According to DFT (LDA), an ultrathin sheet of hexagonal tungsten sulfide (WS2) (P63/mmc, No. 194) (4 layers) has an energy of cleavage of 0.20 J/m2.
At the PBE+D3(BJ) level, an ultrathin sheet of monoclinic In2TeSe (Cm, No. 8) (1 layer) shows an energy of cleavage of 0.30 J/m2.
At the DFT (LDA) level, a sheet of 2H-NbS2 (P63/mmc) (2 layers) shows an energy of cleavage of 0.26 J/m2.
According to rVV10, a sheet of BN (P-6m2) (1 layer) has an energy of cleavage of 0.39 J/m2.
At the PBE+D3(BJ) level, an ultrathin sheet of trigonal SnSSe (P3m1, No. 156) (2 layers) shows an energy of cleavage of 0.33 J/m2.
According to PBE+D3(BJ), an ultrathin sheet of monoclinic Hf4PtS8Se2 (Cm, No. 8) (1 layer) has an energy of cleavage of 0.41 J/m2.
According to PET-OMat-S+D3(BJ) (machine-learned potential), an ultrathin sheet of monoclinic Ga3SeS2 (C2/m, No. 12) (3 layers) has an energy of cleavage of 0.28 J/m2.
At the rVV10 level, a sheet of α-GeSe (Pnma) (1 layer) shows an energy of cleavage of 0.49 J/m2.
At the PBE+D3(BJ) level, an ultrathin sheet of monoclinic VSn2S3Se3 (Cm, No. 8) (1 layer) shows an energy of cleavage of 0.38 J/m2.
At the PBE+D3(BJ) level, a sheet of 1T-PtSe2 (P-3m1) (1 layer) shows an energy of cleavage of 0.65 J/m2.
At the PBE+D3(BJ) level, an ultrathin sheet of trigonal Mg4H2O5 (P-3m1, No. 164) (1 layer) shows an energy of cleavage of 0.75 J/m2.
At the PBEsol+D3(BJ) level, an ultrathin sheet of monoclinic Sn2S3Se (Pm, No. 6) (3 layers) (remark: doubtful: it includes the strain energy of another functional's geometry) shows an energy of cleavage of 0.65 J/m2.
At the r2SCAN+D3(BJ) level, an ultrathin sheet of monoclinic Bi3SbTe6 (Pm, No. 6) (2 layers) shows an energy of cleavage of 0.32 J/m2.
At the PBE+D3(BJ) level, a sheet of VPBr (P3m1) (2 layers) shows an energy of cleavage of 0.61 J/m2.
At the PBE+D3(BJ) level, an ultrathin sheet of monoclinic vanadium tin sulfide (VSn2S6) (C2/m, No. 12) (1 layer) shows an energy of cleavage of 0.37 J/m2.
At the PBE+D3(BJ) level, an ultrathin sheet of hexagonal indium telluride (InTe) (P63/mmc, No. 194) (3 layers) shows an energy of cleavage of 0.31 J/m2.